Computed values

r²SCAN gives Pt4CoCuAl6 (space group I4/mmm) (+0.5% biaxial strain in the (001) plane) a V/N of 14 Å³ per atom. GFN1-xTB (tight binding) gives Ru9Al (space group P-6m2) (-1.5% biaxial strain in the (11-20) plane) a V/N of 14 Å³ per atom. PET-MAD-S 1.6 (machine-learned potential) gives Hf3Zr2TiPd6 (space group Cmm2) a V/N of 18 Å³ per atom. r2SCAN+rVV10 gives ordered Sn0.5Ge0.5Se0.5Te0.5 (space group Pm) (-1.5% biaxial strain in the (001) plane) a V/N of 27 Å³ per atom. HSE06+D3 predicts that Mg2CdI6 (space group C2/m) (at 8 GPa) has a V/N of 28 Å³ per atom. SevenNet-0+D3(BJ) (machine-learned potential) gives SnP2O6F2 (space group P-3) a V/N of 14 Å³ per atom. r²SCAN gives La2YSbP (space group Pmc2_1) a V/N of 29 Å³ per atom. PET-OMat-S+D3(BJ) (machine-learned potential) gives InGaS3 (space group Cmc2_1) a V/N of 22 Å³ per atom. PET-OMAD-S (machine-learned potential) gives In2AlNAs2 (space group P-3m1) a V/N of 18 Å³ per atom. WC predicts that MgSn (space group Pm-3m) has a V/N of 24 Å³ per atom. r²SCAN predicts that Hf4CrC2N3 (space group I4mm) (remark: not the ground state) has a V/N of 11 Å³ per atom. AM05 predicts that Mg2CuAl (space group P63/mmc) has a V/N of 17 Å³ per atom.